Within r²SCAN, La3AlS6 [Cmc21] is found to have a modulus of elasticity in shear of 25 GPa and an elastic modulus of 65 GPa.
V9O22 [P2_1/m] was studied in r²SCAN, where its modulus of elasticity in shear equals 41 GPa and its elastic modulus equals 104 GPa.